MgZnNiTi3O9 (P3) by r²SCAN+U → energy of formation -2.80 eV/atom
rock-salt TiN (Fm-3m) by r2SCAN meta-GGA → energy of formation -1.94 eV/atom; vs expt.: formation enthalpy -334 kJ/mol
Ag3BiSe4(20-1) slab (C2/m) by r²SCAN+rVV10 → surface energy 0.59 J/m2
DyZnGa(10-13) slab (P6_3/mmc) by r2SCAN meta-GGA → work function 3.53 eV
Sr16V7WO32 (P4/mmm) by r²SCAN+U → bulk modulus 133 GPa
YSc3O6 (Ia-3) by DFT (PBEsol) → bulk modulus 173 GPa
Mg2VO3 (Immm), (010) surface, on: anion by r²SCAN+U → adsorption energy of H on an anion 1.68 eV
Sm2Ir2Ge (Immm) by r2SCAN meta-GGA → volume 20.8 Å³/atom
AgCu2PSe4 (I-42m) by HSE06 hybrid DFT → volume 22.1 Å³/atom
Ge2Sb2Se5 (P2_1/m) by r²SCAN+rVV10 → density 5.71 g/cm³, energy above competing phases 37 meV/atom, cohesive energy 3.26 eV/atom
HgGa4As4Se (R3m) by r2SCAN meta-GGA → volume 23.9 Å³/atom
LiFe6Ga6 (Immm) by r2SCAN meta-GGA → density 6.98 g/cm³, energy above competing phases -16 meV/atom, cohesive energy 3.76 eV/atom, states at Fermi level 0.31 per eV per atom